At the r2SCAN disordered spins level, Fe17Mn12 (I-43m) (transition: Curie) shows a MFA Curie temperature from disordered spin configurations of 1034 K.